1. monoclinic Tl2BaFe3F12 [C2/m]: r2SCAN+U V_zz at the Tl nucleus -11.9 ×10²¹ V/m², η_Q(Tl) 0.20, V_zz at the Ba nucleus 8.29 ×10²¹ V/m², η_Q(Ba) 0.80, absolute value of eQV_zz/h at the barium nucleus 47.3 MHz, Ba NQR frequency ν_NQR (highest line) 26.1 MHz